Computed values

According to GGA-PBE, YbTaO (space group P4/nmm) has an E<sub>f</sub> of -1.81 eV per atom. At the r2SCAN+U level, KNiFeF<sub>6</sub> (space group P4mm) shows a magnetic moment of 0.00 μB/atom. At the r²SCAN level, Cr23C6-type Co<sub>23</sub>B<sub>6</sub> shows an E<sub>f</sub> of -0.09 eV per atom. According to r2SCAN+D4, PIBr<sub>2</sub> (space group Pnma) has a density ρ of 3.73 g/cm3 and a decomposition energy ΔE<sub>d</sub> (compound minus competing phases) of 7 meV/atom. At the r2SCAN+rVV10 fit to orders level, CrSiTe<sub>3</sub> (space group R-3) shows a width of the magnon spectrum from mapping the energies of magnetic orders onto a spin model of 55 meV and a Curie-Weiss temperature from energy mapping of 160 K. At the r2SCAN+rVV10 level, Ba2BiO3I (space group R-3) shows an E<sub>f</sub> of -2.25 eV per atom. According to GGA-PBE, RbCa<sub>2</sub>IO<sub>6</sub> (space group P-31m) has an E<sub>f</sub> of -1.73 eV per atom. According to r2SCAN+rVV10, LiV2F6 (space group P42/mnm) has an E<sub>f</sub> of -3.26 eV per atom. According to r2SCAN+rVV10, AgAcSe<sub>2</sub> (space group R-3m) has an E<sub>f</sub> of -1.44 eV per atom. At the PBEsol+U+V (U and V by linear response) level, BaCoF4 (space group I-42m) shows a largest atomic magnetic moment from PBEsol+U+V of 2.47 μB. At the r2SCAN+rVV10 level, GdBiSe3 (space group Pnma) shows an E<sub>f</sub> of -1.20 eV per atom. At the r2SCAN+U level, V7O12 (space group P-1) shows an E<sub>f</sub> of -2.48 eV per atom. At the r2SCAN+rVV10 level, SrRhP (space group P-6m2) shows a volume of 21.2 Å³ per atom. At the r²SCAN level, FeAu(CN)3 (space group P-1) shows a largest atomic magnetic moment of 1.79 μB, a saturation magnetization of 0.00 T and a magnetic energy difference ΔE = E<sub>other</sub> − E<sub>FM</sub> (lowest-energy other order) of -5 meV per magnetic atom. At the r²SCAN level, Al₂SmLa₃ (space group Pmc2₁) shows a density ρ of 5.70 g/cm3, a decomposition energy ΔE<sub>d</sub> (compound minus competing phases) of 22 meV/atom and a DOS at the Fermi level of 0.91 per eV per atom. According to r²SCAN, BaLaMn<sub>2</sub>O<sub>6</sub> (space group R-3) has an E<sub>f</sub> of -2.79 eV per atom.